Computed values

formula	method	remark	result
YSi2(001) (I41/amd) on Li2S(110) (Fm-3m), coincidence cell 2	r²SCAN+rVV10	this method failed a lab check: work of separation	ideal work of separation 0.734 J/m²
GdScO3(100) (Pnma) on top of YScO3(100) (Pnma)	r²SCAN+rVV10 with HSE06 band edges	4f levels left out	valence band lineup (GdScO3 measured from YScO3) 0.0289 eV; conduction band lineup (GdScO3 measured from YScO3) 0.00853 eV
ML PtTe2/Sb(0001) interface	r²SCAN+rVV10	-	work of adhesion W_adh for rigid separation 0.310 J/m²; interfacial spacing 3.18 angstrom; work function Φ of the contact 4.36 eV; shift of the vacuum level caused by the 2D overlayer -0.0496 eV
InGaZnO4(11-20) (R3m) on SiO2(10-10) (P3221)	r²SCAN+rVV10	-	shortest nearest-neighbour distance across the interface 1.61 angstrom; interface dipole Δ -3.64 eV
RuAl(110) coating on TiC(001)	r²SCAN+rVV10	-	ideal work of separation 3.36 J/m²; interfacial work of adhesion (bounded above by 2γ of the metal) 3.36 J/m²; Young's contact angle 76.0 °; interfacial separation 1.65 angstrom
CrN(100) (Fm-3m) on InP(100) (F-43m)	r²SCAN+rVV10	-	ideal work of separation 1.18 J/m²; shortest nearest-neighbour distance across the interface 2.23 angstrom; interface dipole Δ -0.244 eV
P63/mmc BN(0001) on P-3m1 CaCd2Sb2(0001)	r²SCAN+rVV10	-	ideal work of separation 0.355 J/m²; shortest nearest-neighbour distance across the interface 3.18 angstrom; interface dipole Δ -0.572 eV
RbIO3(11-20) (R3m) on Ge(110) (Fd-3m), coincidence cell 2	r²SCAN+rVV10	-	ideal work of separation 0.607 J/m²; shortest nearest-neighbour distance across the interface 1.93 angstrom; interface dipole Δ -1.33 eV
Li3TaO4(001) (C2/c) on top of SrZrO3(100) (Pm-3m)	r²SCAN+rVV10 with HSE06 band edges	-	valence band lineup (Li3TaO4 measured from SrZrO3) -0.970 eV; conduction band lineup (Li3TaO4 measured from SrZrO3) 0.338 eV
P21/m PbTi3O7(001) on Fm-3m CeO2(111)	r²SCAN+rVV10	-	ideal work of separation 1.74 J/m²; shortest nearest-neighbour distance across the interface 1.89 angstrom; interface dipole Δ 1.14 eV
MoSe2(0001) (P63/mmc) on top of InP(110) (F-43m)	r²SCAN+rVV10 with HSE06 band edges	-	valence band lineup (MoSe2 measured from InP) 0.0964 eV; conduction band lineup (MoSe2 measured from InP) 0.116 eV
LuIr2(111) (Fd-3m) on Ba5Sb4(201) (Cmce)	r²SCAN+rVV10	-	shortest nearest-neighbour distance across the interface 2.59 angstrom; interface dipole Δ 2.85 eV